First-principles data

Within r²SCAN+rVV10, Ca2 Pb1 S3 (P-3m1) is found to have a magnetization M of 0.00 μ_B/atom.

Within r²SCAN0, Lu1 O6 Rb1 Sb1 Y1 (C2) is found to have a magnetization M of 0.00 μ_B/atom.

Within r2SCAN, Ag5 Au5 Rb2 (Pmmm) is found to have a magnetization M of 0.00 μ_B/atom.

Br5 Ca2 Na1 (Cmcm) was studied in HSE06, where its magnetization M equals 0.00 μ_B/atom.